According to HSE06, N on B's site next to N on B's site in h-BN (P63/mmc) (at the measured lattice, charge -1, spin 1/2, about C1 symmetry, nucleus: B with 3 N at 1.43 to 1.45 Å, 2.43 Å from the atom with the most spin) (remark: a lower, rearranged state exists; in a test radical the isotropic part was over 25% off the all-electron value) has a principal ¹¹B hyperfine value (smallest in size) of 14.5 MHz, a principal ¹¹B hyperfine value (middle in size) of 15.5 MHz, a principal ¹¹B hyperfine value (largest in size) of 21.3 MHz and a core-polarization part of the isotropic ¹¹B hyperfine coupling of -1.06 MHz.